Computed values

compound; symmetry; case; functional; remark; result
Sc2TeS2; Immm; Zr on Sc's site, in the growth that favours it most; r2SCAN+rVV10 with HSE06 band edges; further charges may be stable; "defect formation energy at the valence band maximum (q = +1) -0.66 eV; defect formation energy at the valence band maximum (q = 0) 0.57 eV; defect formation energy at the valence band maximum (q = -1) 2.53 eV"
K2V3O8 fresnoite; -; (100) surface plane, K-terminated, with O and VO beneath, from the bulk band edges; r2SCAN+U; -; E_vac − E_CBM 3.57 eV
tetragonal Ca5Bi3F; No. 140; interstitial F; r2SCAN+rVV10 with HSE06 band edges; -; "(0/1−) defect level above the top of the valence band 0.01 eV; (0/1−) defect level below the bottom of the conduction band 0.42 eV"
yavapaiite-type BaGe(PO4)2; No. 12; -; r2SCAN with HSE06 band edges; only lower bounds; depth of the n-type pinning level below E_C 1.82 eV